| crystal | space group | method | result | experiment |
|---|---|---|---|---|
| trigonal barium perrhenate (BaRe₂O₈) | P-3 | r²SCAN | ρ 4.75 g/cm³; decomposition energy (negative if stable) 12 meV/atom; cohesive energy 5.82 eV per atom | BaRe2O8 (phase not stated): density = 5.91 g/cm³ |
| rhombohedral Cu₁₃Mg₃Co₄Pt₃Rh₃O₂₆ | R3 | r2SCAN+U | ρ 7.05 g/cm³; decomposition energy (negative if stable) 48 meV/atom | - |